Calculated properties

[DFT-r2SCAN] Sc2CuAl (P4/mmm, #123), zirconium-for-scandium substitution (Zr_Sc), dopant: Zr, 6.25% (remark: doubtful: the result may have an error that comes from the set-up or the analysis): average of the 13 shortest interatomic distances from the doping site = 3.026 Å
[DFT-r2SCAN] Ti2Ta2NbRu5 (P4/mmm, #123), iron-for-ruthenium substitution (Fe_Ru) (13-fold site), substitution level 1/20 (remark: doubtful: the result may have an error that comes from the set-up or the analysis): average of the 13 shortest interatomic distances from the doping site = 2.883 Å